Calculated properties

Compound & Space group & Theory & Result \\
\hline
trigonal MgNiGe3As4 & P3m1, no. 156 & r²SCAN+rVV10 & formation energy -0.07 eV per atom \\
LiSrCuO2 & C2/c & r2SCAN & net spin moment 0.00 μ_B/atom \\